[r2SCAN+rVV10] amorphous SiO2 with 4.1 OH per nm², C atom (in a molecule with no bond to the surface; bonded to H and 2 C; one of 5 alike) of intact adsorbed SiPh(OMe)3, coverage 0.69 per nm² (remark: one small patch, and a learned potential made the glass; the surface is metastable, as it has a lower form): d_C-H = 1.08 Å, internuclear distance of the carbon-carbon bond = 1.39 Å, Δz above the uppermost heavy atom of the adsorbate-free surface = -1.6 Å
[r2SCAN+rVV10] bare α-Al2O3 (0001) substrate, C atom (bonded to 3 H and C; one of 4 alike) of intact adsorbed Zr(NEtMe)4, coverage 0.73 per nm²: d_C-H = 1.09 Å, internuclear distance of the carbon-carbon bond = 1.52 Å, Δz above the uppermost heavy atom of the adsorbate-free surface = 3.1 Å